Calculated properties

When Lu₂ZnS₄ (Fd3̄m) is calculated with an independent-particle absorption spectrum (r2SCAN+rVV10, shifted to HSE06's gap), the theoretical optical absorption edge minus bandgap is 1.51 eV, the double refraction for 589 nm light is 0.000 and the index of refraction at 589 nm is 2.55. We ran an independent-particle absorption spectrum (r2SCAN+rVV10, shifted to HSE06's gap) on MgTeBr (P2/m) and found that its theoretical optical absorption edge minus bandgap is 1.65 eV, its double refraction for 589 nm light is 0.425 and its index of refraction at 589 nm is 2.45. When Ba4Zr2SnTeO12 (R3) is calculated with an independent-particle absorption spectrum (r2SCAN, shifted to HSE06's gap), the theoretical optical absorption edge minus bandgap is 0.20 eV, the double refraction for 589 nm light is 0.045 and the index of refraction at 589 nm is 2.24. When ZrTi₃O₈ (P2/c) (gap: HSE06, wavelength: 589, thickness: 500) is calculated with an independent-particle absorption spectrum (r2SCAN, shifted to HSE06's gap), the theoretical optical absorption edge minus bandgap is 0.15 eV, the index of refraction at 589 nm is 2.39 and the double refraction for 589 nm light is 0.180. When Cu₂In₂TeS₃ (C2) is calculated with an independent-particle absorption spectrum (r2SCAN, shifted to HSE06's gap), the theoretical optical absorption edge minus bandgap is 0.04 eV, the double refraction for 589 nm light is 0.090 and the index of refraction at 589 nm is 3.13. We ran an independent-particle absorption spectrum (r2SCAN, shifted to HSE06's gap) on Tl₄MgNb₂O₈ (P3̄1m) and found that its theoretical optical absorption edge minus bandgap is 0.28 eV, its double refraction for 589 nm light is 0.012 and its index of refraction at 589 nm is 2.18. When Hg₂MoO₄ (P2₁/c) is calculated with an independent-particle absorption spectrum (r2SCAN, shifted to HSE06's gap), the theoretical optical absorption edge minus bandgap is 0.08 eV, the double refraction for 589 nm light is 0.274 and the index of refraction at 589 nm is 2.22. When zinc-blende CdTe (F-43m) is calculated with an independent-particle absorption spectrum (r2SCAN, shifted to HSE06+D3's gap), the theoretical optical absorption edge minus bandgap is 0.03 eV. When DyHfN₂I (P3m1) is calculated with an independent-particle absorption spectrum (r2SCAN, shifted to G0W0's gap) (remark: 4f levels left out), the theoretical optical absorption edge minus bandgap is 0.94 eV, the double refraction for 589 nm light is 0.151 and the index of refraction at 589 nm is 2.53. We ran an independent-particle absorption spectrum (r2SCAN, shifted to HSE06's gap) on Pb₄Lu₂O₇ (P4̄2m) and found that its theoretical optical absorption edge minus bandgap is 0.10 eV, its double refraction for 589 nm light is 0.113 and its index of refraction at 589 nm is 2.43. When RbTe₂O₆ (R3̄m) (gap: HSE06, wavelength: 589, thickness: 500) is calculated with an independent-particle absorption spectrum (r2SCAN, shifted to HSE06's gap), the theoretical optical absorption edge minus bandgap is 0.02 eV, the index of refraction at 589 nm is 2.64 and the double refraction for 589 nm light is 0.304. When Cu₂CdGeO₄ (P2/m) is calculated with an independent-particle absorption spectrum (r2SCAN, shifted to HSE06's gap), the theoretical optical absorption edge minus bandgap is 1.05 eV, the double refraction for 589 nm light is 0.265 and the index of refraction at 589 nm is 2.28.